First-principles data

We ran r²SCAN+rVV10 on a shorted capacitor of tetragonal (P4mm) PbZr0.5Ti0.5O3 (001) between LaO-ended LaNiO3(001) electrodes (17 cation planes thick, ending in (Zr,Ti)O2, ordered alloy, cubic perovskite LaNiO3 strained to fit the film, abrupt single-domain model) (remark: not checked against measurements; the electrode is strained by up to 5.1%) and found that its out-of-plane strain at the film centre with respect to bulk constrained to the same in-plane lattice is -1.3 %.
We ran HSE06 on near-interfacial nitrogen vacancy in the Si2N2O/Si(001) system (3.3 Å deep in amorphous Si2N2O measured from interface 1, site bonded to 3 Si atoms, Fermi level at the VBM of Si, N2 molecules as reservoir) (remark: one site in one model; not checked against measurements) and found that its defect formation energy E_f for q = +1 is 3.87 eV, its defect formation energy E_f for q = 0 is 4.42 eV and its defect formation energy E_f for q = -1 is 5.46 eV.
We ran DD-r²SCAN on Be on Zr's site in monoclinic ZrO2 (space group P21/c) (net spin 1 μB at charge -1 and 0 μB at charge -2) (remark: it has rearranged away from the named sites; one charge is never the lowest (negative U); such barriers missed their lab check, and real ones can be far lower) and found that its classical barrier to electron trapping by the defect in charge state -1, from configuration-coordinate curves is 1.51 eV.
We ran ωB97M-V//ωB97X-D3(BJ) on RuF5 + HCl → RuClF4 + HF (gas-phase protonolysis) (remark: this method missed its lab check on transition metals' reaction enthalpies) and found that its enthalpy of reaction at 298 K is -58.0 kJ/mol, its reaction Gibbs energy Δ_rG at 100 °C and 1 bar is -56.3 kJ/mol, its reaction Gibbs energy Δ_rG at 200 °C and 1 bar is -55.9 kJ/mol, its reaction Gibbs energy Δ_rG at 300 °C and 1 bar is -55.6 kJ/mol and its reaction Gibbs energy Δ_rG at 400 °C and 1 bar is -55.3 kJ/mol.
We ran r²SCAN-D4//ωB97X-D3(BJ) on gas-phase PH3 activation by Ru(CO)4 through oxidative addition to yield RuH(PH2)(CO)4 (remark: the same calculation in ωB97M-V missed its lab check on transition metals' reaction enthalpies) and found that its enthalpy of reaction at 298 K is -114.3 kJ/mol.
When a-Co50W50 (melt-quenched, FM initial guess, clamped nuclei, spin channels combined in parallel) is calculated with PBEsol + Kubo-Greenwood (remark: this method missed its lab check on glasses; spin mixing could raise it; a learned potential made the glass), the residual dc resistivity is 123 uOhm cm.
We ran RPBE//r²SCAN+rVV10 on α-quartz SiO2(10-10) with 7.6 vicinal silanols per nm², after adsorbing 0.8 HF per nm² (simulation cell with a 1.31 nm² cross-section parallel to the surface) and found that its vacuum level offset between the modified and unmodified surfaces (modified minus unmodified), referenced to the bulk-like region of the slab is 0.00 eV.
When the etch step (*O)Si(OH)3 + H2O(g) → *OH + Si(OH)4(g) (H2O breaking the last Si-O back bond, with a neighbouring group of the surface as the proton's relay; once the site has reacted with 2 H2O) on amorphous Si2N2O with surface concentrations [NH2] = 1.7 nm⁻², [OH] = 3.4 nm⁻² and [NH] = 3.4 nm⁻² (at the Si atom initially coordinated to four O atoms at 1.62, 1.63, 1.63 and 1.68 Å, breaking the 1.68 Å bond, 1.18 nm² supercell) is calculated with r²SCAN+rVV10 (remark: its edge-sharing tetrahedra may be unusually reactive; one patch of a glass that a learned potential made; one site of one small amorphous model; the product has a lower form; the surface is metastable, as it has a lower form), the ΔZPE of reaction (isolated reactants to isolated products) is -0.05 eV.